DFT results

Ir in Fm-3m, randomly placed As atoms on Ir sites, 2.9 per 100 lattice sites by GGA-PBEsol -> shortest distance from As to the nearest As 2.98 Å, shortest distance from As to the nearest Ir 2.58 Å, shortest distance from Ir to the nearest Ir 2.66 Å